| Compound | System | Functional | Remark | Core-level Zr 3d5/2 binding energy (from the vacuum level of the adsorbate-free surface, calibrated to one measured line) [eV] |
|---|---|---|---|---|
| clean m-ZrO$_{2}$($\bar{1}$11) | surface Zr atom (bonded to 6 O, and to N of the adsorbate; 0.8 Å below the adsorbate-free surface's top heavy atom; one of 2 alike) beside intact adsorbed Zr(NEtMe)4, adsorbate coverage of 0.75 per nm² | HSE06 ΔSCF on r2SCAN+rVV10 geometries | its lab check passed, but had no case like this; its calibration, in a metal, may not carry over; less sure for a transition metal in a compound | 186.46 |
| silanol-terminated SiO$_{2}$ (α-cristobalite, (101) face) with 4.9 single ≡Si–OH sites per nm² | Zr atom (in C9H24N3O3Zr; bonded to 3 N, and to 2 O of the surface) of the adsorbed product of the step O-Zr(NEtMe)3* + O3 → O-Zr(NEtMe)2(NMeCHMe-OOOH)* (earlier: Zr(NEtMe)4 binds at O-H and loses NEtMe as HNEtMe), adsorbate coverage of 0.61 per nm² | HSE06 ΔSCF on r2SCAN+rVV10 geometries | its lab check passed, but had no case like this; its calibration, in a metal, may not carry over; the product may have lower forms; less sure for a transition metal in a compound | 186.02 |